Computed values

trigonal CaScRuO6 (P-31c)
functional: DFT-r2SCAN
resistivity times mean free path along worst axis: 196 ×10⁻¹⁶ Ω m²
spin polarisation of current: 100 %

Zn2P2S7 (C2)
functional: DFT-r2SCAN
elastic constant (C11): 65.2 GPa
elastic constant (C12): 23.0 GPa
elastic constant (C13): 9.6 GPa
elastic constant (C22): 48.0 GPa
elastic constant (C23): 11.0 GPa
elastic constant (C33): 95.1 GPa

rhombohedral Ba3Te2O9 (R-3c)
functional: r2SCAN shifted to the HSE06 gap
onset of direct absorption at 1 per μm: 4.86 eV
calculated onset above band gap: 0.35 eV
onset of direct absorption at 10 per μm: 5.55 eV
direct absorption at 589 nm: 0.00 per μm
efficiency of an ideal solar cell 0.5 μm thick by direct absorption: 0.0 %

hexagonal PrRhSn (P-62m)
functional: DFT-r2SCAN
unscreened plasma energy of free electrons: 2.91 eV
least unscreened plasma energy over polarisations: 2.66 eV
lowest plasmon: 14.15 eV
sunlight absorbed by an opaque piece: 47 %
daylight through a 10 nm film: 20 %
width of hyperbolic range: 0.00 eV

tetragonal Ba3ZrRuO7 (I4mm)
functional: DFT-r2SCAN
nearest neighbours (Ru–O): 1.98 Å
nearest neighbours (Zr–O): 2.06 Å
nearest neighbours (Ba–O): 2.66 Å

La2ZnGa7 (P-4m2)
functional: DFT-r2SCAN
mean Bader charge (La): 1.47 e
mean Bader charge (Zn): -0.22 e
mean Bader charge (Ga): -0.39 e

orthorhombic Ca3Ga3Al2 (Cmcm)
functional: DFT-r2SCAN
volume: 22.6 Å³/atom

monoclinic Rb2SrSn2Te4 (C2/m)
functional: r2SCAN+rVV10 shifted to the HSE06 gap
calculated onset above band gap: 0.22 eV
onset of direct absorption at 10 per μm: 1.66 eV
direct absorption at 589 nm: 26 per μm
efficiency of an ideal solar cell 0.5 μm thick by direct absorption: 27.2 %

NdNbO4 (C2/c)
functional: DFT-r2SCAN
electron effective mass: 1.40 m_e

rhombohedral NaIn2VF6 (R-3m)
functional: r2SCAN+U
electron density of states mass: 7.0 m_e
effective density of conduction states at 300 K: 4.6e+20 per cm³
distance to the next conduction band of its spin: 1.32 eV
distance to the conduction bottom of the other spin: 1.06 eV
hole mass: 9.1 m_e
hole density of states mass: 13 m_e

C12H12CdN4O5S (P-1)
functional: r2SCAN+rVV10
electron density of states mass: 6.1 m_e
effective density of conduction states at 300 K: 3.8e+20 per cm³
distance to the next conduction band: 0.20 eV
hole mass: 12 m_e
hole density of states mass: 7.2 m_e
effective density of valence states at 300 K: 4.8e+20 per cm³

orthorhombic Fr2LiNbSe4 (Fddd)
functional: r2SCAN+rVV10
energy above hull: 0.0 meV/atom
density: 4.99 g/cm³
formation energy with spin-orbit coupling: -1.310 eV/atom